Calculated properties

## ferroelectric orthorhombic HfO2, Ta on the Hf site, charge 0, spin 1/2, about C1 symmetry, nucleus: Ta with 7 O at 2.02 to 2.25 Å, part of the defect and with the most spin
PBEsol on HSE06 geometries results
remark: transition-metal guests' couplings missed their lab check; much of the isotropic part may be the PAW potential's error; the PAW potential made test molecules' isotropic parts too large; the electron may be partly the host's own; the orbital term is left out, and may be large; the isotropic part lacks core polarization
¹⁸¹Ta isotropic hyperfine constant a: -276 MHz